Computed values

| Formula | Case | Method | Remark | Quadrupole coupling eQVzz/h of ⁶⁷Zn [MHz] | Field-gradient asymmetry η | Net spin on the atom (in its Voronoi cell) [electrons] | Net s spin on the atom (in its PAW sphere) [electrons] | Net p spin on the atom (in its PAW sphere) [electrons] | Net d spin on the atom (in its PAW sphere) [electrons] |
|---|---|---|---|---|---|---|---|---|---|
| B4 zinc oxide | point defect C_O, charge +1, spin 3/2, about C3v symmetry, nucleus: Zn with 3 O at 1.93 Å and 1 C at 2.17 Å, 2.17 Å from the atom with the most spin | HSE06 hybrid DFT | this charge is never the stable one | 36.0 | 0.00 | 0.103 | -0.001 | 0.034 | 0.049 |